compound & symmetry & theory & volume [Å3/atom] \\
\hline
Cu₂Al₂S₂TeSe & Pm, No. 6 & HSE06 & 21.6 \\
Pb6Se5S & P-62m & r2SCAN0 & 28.8 \\
Mg₂Zn₄In₃GaO₁₂ & Pm, No. 6 & MACE-MPA-0+D3(BJ) (machine-learned potential) & 12.6 \\
ordered HgSe₀.₅Te₀.₅ & Fdd2, No. 43 & MACE-MPA-0 (machine-learned potential) & 34.0 \\